[PBE+D3(BJ)] Bi2Te3 in R-3m, rhombohedral, freestanding sheet, N = 3 layers: E_vac − E_CBM = 4.45 eV [experiment: Bi2Te3 (R-3m): electron affinity 5.2 eV]
[r2SCAN] β-GaSe in P63/mmc, sheet, 1 layer: E_vac − E_CBM = 3.48 eV [experiment: GaSe (phase not stated): electron affinity 3.35 eV]
[r2SCAN] KAuS in Cmcm, orthorhombic, (100) surface plane, 9.4 Å thin film: E_vac − E_CBM = 2.02 eV
[PBEsol] ordered Zr0.5Ti0.5O2 in P21/m, monoclinic, (010) surface plane, 5.8 Å thin film: E_vac − E_CBM = 3.50 eV
[HSE06] B1 PbS, (001) surface plane, 12.0 Å thin film: E_vac − E_CBM = 2.95 eV [experiment: PbS (Fm-3m): electron affinity 4.6 eV (300 K)]
[PBE] reidite (ZrSiO4), (001) surface plane, 8.0 Å thin film: E_vac − E_CBM = 3.36 eV
[PBEsol] wurtzite CdTe, (10-10) surface plane, 15.9 Å thin film: E_vac − E_CBM = 4.15 eV [experiment: CdTe (cubic, F-43m): electron affinity 4.28 eV]
[PBE+D3(BJ)] wurtzite InN, (10-10) surface plane, 12.3 Å thin film: E_vac − E_CBM = 4.89 eV [experiment: InN (P63mc): electron affinity 5.7 eV]
[HSE06@PBE] GaAl4P5 in Imm2, (100) surface, 3.9 Å film: E_vac − E_CBM = 3.51 eV
[PBEsol] Ga3PAsSb in Imm2, orthorhombic, (100) surface plane, 8.2 Å thin film: E_vac − E_CBM = 3.95 eV
[PBE] LiNbO3-type LiTaO3, (11-20) surface plane, 5.2 Å thin film: E_vac − E_CBM = 2.42 eV
[HSE06] ordered GaS0.5Se0.5, freestanding sheet (remark: doubtful): E_vac − E_CBM = 3.50 eV
[r2SCAN] anatase HfO2, (001) surface plane, 7.9 Å thin film: E_vac − E_CBM = 1.99 eV [experiment: HfO2 (phase not stated): electron affinity 2.7 eV]
[HSE06@PBE] BN, (110)-oriented film, film thickness ~8 Å: E_vac − E_CBM = 3.60 eV
[PBE0+D3(BJ)] SrCaTi2O6, (100) film, about 8 Å thick, with Se for the outermost O: E_vac − E_CBM = 5.23 eV
[PBE+U] LiCoF4 in P21/c, monoclinic, (010) surface plane, 4.8 Å thin film (remark: not the ground state): E_vac − E_CBM = 6.78 eV